| Compound | Space group | System | Functional | Remark | Result | measured |
|---|---|---|---|---|---|---|
| Te | P212121 | (010) surface, 12.7 Å film | HSE06 hybrid DFT | - | EA 4.13 eV | Te (P3121): electron affinity 4.44 eV (298 K) |
| AgCu3 | P4/nmm | - | MACE-MPA-0 (machine-learned potential) | - | volume per atom 13.6 A^3/atom | - |
| MgHgS2 | No. 33 | (010) facet, 12.2 Å thick film | PET-OMat-S (machine-learned potential) | - | surface energy σ 0.30 J m-2 | - |
| Zr5TaZn4 | P4/mmm | neutral Zr vacancy (site 1 of 3), 40-atom cell | r2SCAN meta-GGA | - | density of states within about 0.4 eV of the Fermi energy 0.839 states/eV per atom | - |
| BaMgSi | No. 62 | neutral Va_Mg defect, 24-atom supercell | r²SCAN-L | - | calculated max. energy gap near E_F 0.252 eV; calculated E_gap (HOMO-LUMO) 0.000 eV | - |
| GeO2 (germanium(IV) oxide) | - | (001)-oriented slab, thickness: approx. 10 Å | DFT (PBEsol) | - | ionization potential 7.65 eV | - |
| CoCu3Al5 | I-4m2 | (100) surface, 8.0 Å film | DFT (PBEsol) | - | E_vac − E_F 4.40 eV | - |
| Ca4N2ClI | No. 166 | (11-20) facet, 7.4 Å thick film | SOGGA | - | calculated direct gap E_g,dir 1.316 eV | - |
| K3Na3Bi2 | No. 156 | (11-20) facet, 11.3 Å thick film | HSEsol | doubtful: it includes the strain energy of another functional's geometry | surface energy σ 0.29 J m-2 | - |
| Ba2ZrTiO6 | No. 225 | neutral Zr_Ba defect, 30-atom supercell, referenced to the pure elements | r2SCAN meta-GGA | - | E_f 3.26 eV | - |
| ZrIr2In | No. 139 | - | PET-MAD-S 1.6 (machine-learned potential) | - | softest optical mode frequency at q = 0 (negative if unstable) 114.3 cm-1 | - |
| Ba3MgAg2 | P4/mmm | Cu substituting for Ag, 1 in 8 | r2SCAN meta-GGA | - | density of states within about 0.4 eV of the Fermi energy 0.865 states/eV per atom | - |